At the VASP (HSE06 single points, Freysoldt) level, the complex of 3-fold coordinated F with an adjacent Ti atom in HfO2 at a chemical potential offset Δμ(O) = −4 eV (remark: Fermi level 2 eV below the conduction edge) shows a formation energy of -1.18 eV.
According to HSE06 hybrid DFT, fourfold-coordinated F adjacent to Ge and Sr in ZrO2 at Δμ(O) = −1.2 eV (remark: Fermi level 2 eV below the conduction edge) has a formation energy of 0.959 eV.
According to VASP (HSE06 single points, Freysoldt), fourfold vacancy beside Al in Y2O3 at Δμ(O) = −4 eV (remark: Fermi level 2 eV below the conduction edge) has a formation energy of 3.56 eV.